Computed values

[DFT-r2SCAN] intermetallic TaV5CrGa [Pmm2, #25]: average distance from Ta to its 14 nearest neighbors = 2.789 Å
[DFT-r2SCAN] intermetallic TaNb3W5 [Imm2, #44]: average distance from Ta to its 14 nearest neighbors = 2.988 Å
[DFT-r2SCAN] ordered Ta0.5Nb1.5Au [Imma, #74]: average distance from Ta to its 14 nearest neighbors = 3.036 Å